Simulation summary

At the PET-OMat-S (machine-learned potential) level, MoRh2 (Pnma) shows an isotropic shear modulus μ (Hill approximation) of 123.2 GPa, a VRH-averaged elastic modulus E of 319.1 GPa, a Poisson's ratio ν_H in the Hill approximation of 0.295, a longitudinal wave speed c_L in a polycrystal of 6.052 km/s, a S-wave velocity of the polycrystalline material of 3.266 km/s and a θ_D^el of 445.5 K.
At the MACE-MPA-0 (machine-learned potential) level, the H_{i}^{×} defect in LaPt4Ge12 (Im-3) (34-atom host supercell, chemical potentials taken from the elemental phases) shows a ΔE_f of 0.32 eV.
According to PBEsol, the V_{Ge}^{×} defect (site 6 of 6) in Ge6SiC (P1) (32-atom host supercell, chemical potentials taken from the elemental phases) has a ΔE_f of 0.91 eV.
According to r2SCAN, La4In3 (R-3) has an average volume per atom of 31.4 Å3/atom.